DFT results

| formula | system | method | remark | result |
|---|---|---|---|---|
| ZrGa contact to c-BN (110) | - | r2SCAN with HSE06 band edges | this method failed its lab check | n-type SBH 2.69 eV; p-type SBH 3.10 eV |
| PtSn2 (111) with a Rh (111) overlayer | - | r2SCAN+rVV10 | - | ideal work of separation (W_sep) 2.71 J m-2; d_min (film–substrate) 2.64 Å; Φ(Rh) − Φ(PtSn2) 0.95 eV |
| cubic GaN (110) with a RbI (110) overlayer | - | r2SCAN+rVV10 | - | ideal work of separation (W_sep) 0.38 J m-2; d_min (film–substrate) 2.77 Å; interface dipole (ID) -1.32 eV |
| NiAl(110) on MgO(001) (rock salt structure) | - | r2SCAN+rVV10 | this method failed a lab check: a work of adhesion's change between two substrates | separation work 0.68 J m-2; adhesion work (no more than twice the surface energy of the metal) 0.68 J m-2; equilibrium contact angle 131 deg |
| Ag (111) bonded to CeO2 (110) | - | r2SCAN+rVV10 | - | metal–substrate distance 2.46 Å |
| Ba (110) bonded to B-ended W2B (001) | - | r2SCAN+rVV10 | - | separation work 2.19 J m-2; adhesion work (no more than twice the surface energy of the metal) 0.80 J m-2; equilibrium contact angle 0 deg; metal–substrate distance 2.12 Å |
| P4/mmm CoPt(100) on Ia-3 Dy2O3(110) | - | r2SCAN+rVV10 with HSE06 band edges | this method failed a lab check: a barrier's change between two metals on one substrate; 4f levels left out | n-type SBH 1.82 eV; p-type SBH 3.68 eV |
| Ir (100) with a CaZrO3 (100) overlayer | - | r2SCAN+rVV10 | this method missed its lab check | static relative permittivity of the film normal to the interface 27.8 |
| Ru2Si contact to Si (110), with C segregation | - | r2SCAN with HSE06 band edges | this method failed its lab check | n-type SBH 0.64 eV; p-type SBH 0.48 eV |
| Cu2CdSiTe4 (110) with a CaTi2O4 (001) overlayer | - | r2SCAN+rVV10 | - | d_min (film–substrate) 1.85 Å; interface dipole (ID) -1.44 eV |
| bilayer with MoSSe on top of ZrSeS | - | HSE06 with r2SCAN's spin-orbit shift | - | theoretical bandgap of ZrSeS 1.376 eV; theoretical bandgap of MoSSe 1.938 eV |
| Zn3Mo2O9 (001) with a HfTe5 (010) overlayer | - | r2SCAN+rVV10 | - | d_min (film–substrate) 3.04 Å; interface dipole (ID) -0.29 eV |
| InGaP2 (112) [zincblende (110)] deposited on CdSiAs2 (110), coincidence cell 3 | - | r2SCAN+rVV10 with dielectric-dependent hybrid r2SCAN band edges | not checked against measurements | hole barrier from InGaP2 into CdSiAs2 -0.19 eV; electron barrier from CdSiAs2 into InGaP2 0.16 eV |
| Cu (100) with a monoclinic Al2O3 (100) overlayer | - | r2SCAN+rVV10 | this method missed its lab check | out-of-plane electronic dielectric constant of the film 3.02 |
| ZnGeAs2 (101) with a Ti3InN (110) overlayer | - | r2SCAN+rVV10 | this method failed a lab check: work of separation | ideal work of separation (W_sep) 3.23 J m-2 |
| bilayer with arsenene on top of WSi2N4 | - | r2SCAN+rVV10 with HSE06 band edges | - | electron barrier from WSi2N4 into arsenene -0.553 eV |
| Pt3Pb contact to O-terminated diamond (001) | - | r2SCAN with HSE06 band edges | this method failed its lab check | n-type SBH 1.58 eV; p-type SBH 3.72 eV |
| Na2S (110) with a Cu15Si4 (110) overlayer | - | r2SCAN+rVV10 | - | d_min (film–substrate) 2.28 Å; interface dipole (ID) 1.90 eV |
| TaPd2 on 6H-SiC(0001) | - | r²SCAN | - | interface energy 1.52 J m-2 |
| ZnTe (100) with a CdCN2 (01-12) overlayer | - | r2SCAN+rVV10 | - | ideal work of separation (W_sep) 0.52 J m-2; d_min (film–substrate) 1.99 Å; interface dipole (ID) -0.61 eV |
| MnPS3 (001) with a ZnCr2O4 (111) overlayer | - | r2SCAN+rVV10 | - | d_min (film–substrate) 1.66 Å |
| La2SiO5 (100) with a NdNbO4 (22-1) overlayer | - | r2SCAN+rVV10 | - | ideal work of separation (W_sep) 1.70 J m-2; d_min (film–substrate) 2.35 Å; interface dipole (ID) 2.06 eV |
| I41md NbAs(001) on Pnma GeS(100) | - | r2SCAN+rVV10 with HSE06 band edges | this method failed a lab check: a barrier's change between two metals on one substrate | n-type SBH 0.33 eV; p-type SBH 1.36 eV |
| amorphous Sc0.7Be0.3O0.82N0.35 on GaN | - | dielectric-dependent PBE0 | a learned potential made the glass | theoretical gate dielectric bandgap 4.368 eV |
| cubic ZrO2 (111) with a ZnF2 (100) overlayer | - | r2SCAN+rVV10 | - | ideal work of separation (W_sep) 1.35 J m-2; d_min (film–substrate) 1.92 Å; interface dipole (ID) 0.72 eV |
| RuIn3 (101) with a PdTe (10-10) overlayer | - | r2SCAN+rVV10 | this method failed a lab check: work of separation | ideal work of separation (W_sep) 1.83 J m-2 |
| Si(111)/MoSi2(110) heterointerface with In atoms occupying Si sites | 1.95×10¹⁴ atoms/cm² | HSE06 | the contact is strongly strained; an idealized interface; the same calculation in r2SCAN failed its lab check | energy of the substitutional solute deep inside the Si region, relative to the primary interface site 1.47 eV; energy at the substitutional site in the third Si atomic layer relative to the main interface site 1.19 eV; relative defect energy of X_Si in the interface, referred to the main interface site 0.00 eV; energy on the Si site in the first atomic layer of MoSi2 relative to the main interface site 0.00 eV; E_rel (Si site, MoSi2 interior, main interface site = 0) 2.56 eV |
| Ir on CdS(0001) | - | r2SCAN with HSE06 band edges | this method failed a lab check: a barrier's change between two contacts on one III–V crystal; this method failed a lab check: a barrier's change between two nitrides or other such compounds on Si or Ge | n-type SBH -0.62 eV; p-type SBH 2.78 eV |
| Ia-3 Sc2O3(110) on Pn-3m Ag2O(110) | - | r2SCAN+rVV10 with HSE06 band edges | - | hole barrier from Sc2O3 into Ag2O -1.27 eV; electron barrier from Ag2O into Sc2O3 3.39 eV |
| MgTe–Hg0.4375Mg0.5625Te heterointerface, strained to CdTe (110) | - | HSE06 with spin–orbit coupling | - | electron barrier from MgTe into Hg0.4375Mg0.5625Te -1.055 eV; hole barrier from MgTe into Hg0.4375Mg0.5625Te -0.543 eV; theoretical bandgap of MgTe 2.891 eV; theoretical bandgap of Hg0.4375Mg0.5625Te 1.293 eV |
| Ia-3 In2O3(110) on R-3 ZnTiO3(10-14) | - | r2SCAN+rVV10 | - | ideal work of separation (W_sep) 1.56 J m-2; d_min (film–substrate) 1.86 Å; interface dipole (ID) -0.94 eV |
| cubic CdS (110) deposited on YCrO3 (100) | - | r2SCAN+rVV10 with HSE06 band edges | - | hole barrier from CdS into YCrO3 0.28 eV; electron barrier from YCrO3 into CdS -2.04 eV |